amorphous SiO2 film surface with an areal OH density of 4.1/nm², reaction O-H* + PH3 → O-PH2* + H2, 1.45 nm² periodic slab, gas held at 10 Pa | transition-state theory on rev-vdW-DF2//r²SCAN+rVV10 (remark: this method missed its lab check on sticking probabilities; one patch of a glass that a learned potential made; the slab has a lower form) | Arrhenius activation energy at 250 °C, relative to the adsorbed state 2.70 eV | log10 of the surface reaction rate constant relative to the adsorbed state, k in s⁻¹, T = 250 °C -15.0 | log10(k_−1/s⁻¹) for the reverse step at 250 °C -11.7 | log10 of the reaction probability at 250 °C -26.3
the gas-phase ion-pair formation e⁻ + HfCl3(NC4H8) → HfCl3⁻ + NC4H8⁺ (rearranged) + e⁻, ligand: pyrrolidino | ωB97M-V//ωB97X-D3(BJ) (remark: not checked against measurements) | thermochemical threshold at 0 K 8.05 eV